First-principles data

Q: What does PBEsol on HSE06 geometries give for B on Si's site next to interstitial Mn in diamond cubic Si (Fd-3m) (charge 0, spin 2, about Cs symmetry, nucleus: Mn with 1 B at 2.25 Å and 9 Si at 2.41 to 2.81 Å, part of the defect and with the most spin) (remark: transition-metal guests' couplings missed their lab check; the orbital term is left out, and may be large)?
A: The isotropic ⁵⁵Mn hyperfine coupling a is -77.9 MHz and the axial ⁵⁵Mn hyperfine coupling b (A∥ = a + 2b) is -9.12 MHz.

Task: estimate the r²SCAN on HSE06 geometries result for Mn_Ga in gallium mononitride (GaN) (charge +2, spin 1, about C3v symmetry, nucleus: Mn with 4 N at 1.81 Å, part of the defect and with the most spin) (remark: transition-metal guests' couplings missed their lab check; the orbital term is left out, and may be large).
Answer: isotropic ⁵⁵Mn hyperfine coupling a -57.0 MHz and axial ⁵⁵Mn hyperfine coupling b (A∥ = a + 2b) 2.42 MHz

Q: What does r²SCAN on HSE06 geometries give for Mn_In in bixbyite diindium trioxide (Ia-3, #206) (charge +1, spin 3/2, on the In site with 6 O at a mean 2.18 Å, about S6 symmetry, nucleus: Mn with 6 O at 1.96 Å, part of the defect and with the most spin) (remark: transition-metal guests' couplings missed their lab check; the orbital term is left out, and may be large)?
A: The isotropic ⁵⁵Mn hyperfine coupling a is -105 MHz and the axial ⁵⁵Mn hyperfine coupling b (A∥ = a + 2b) is 5.93 MHz.